Computed values

According to PET-OMat-S (machine-learned potential), orthorhombic AlGa2N3 (No. 20) has a V/N of 11.4 A^3/atom.
According to DFT-PBEsol, cubic perovskite HgCsF3 has a wavenumber of the lowest-lying optical phonon at the Brillouin zone centre (negative if imaginary) of 57.64 cm-1.
According to mBJ, BeHgGeSe4 (I-4) has a reciprocal of the direction-averaged inverse hole effective mass of 0.383 m₀.
At the M08-HX level, tetragonal BiBaO2I (No. 107) (+2.25% shear strain between [100] and [001]) shows a calculated lowest direct bandgap of 5.834 eV.